Formula  Symmetry  System  Theory  Remark  Result
MoPZr  P-62m, #189  +1.6% biaxial strain in the (0001) plane  DFT (PBE)  doubtful: it includes the strain energy of another functional's geometry  strain energy per atom -2.895 meV per atom
AlInN3Sc  Imm2, #44  -1.5% uniaxial strain along [001]  SevenNet-l3i5 (machine-learned potential)  -  strain energy per atom 2.269 meV per atom; uniaxial stress (tension positive) -4.422 GPa
α-thallium metal  -  -1% biaxial strain in the (0001) plane  DFT (PBEsol)  doubtful  strain energy per atom 1.212 meV per atom
MoS4Se2W2  -  atomically thin sheet, +2% biaxial strain in its plane  Stillinger-Weber (force field)  -  strain energy per atom 10.13 meV per atom; mean normal membrane stress (tension positive) 2.647 N/m